* In₆Sb₅N [P31m, trigonal], (0001) biaxial strain, ε_∥ = -3.6%, ε_⊥ = 0: GGA-PBEsol density of states within about 0.4 eV of the Fermi level 0.121 states/eV per atom, energy relative to the unstrained cell 32.63 meV/atom, mean in-plane stress, positive in tension -5.087 GPa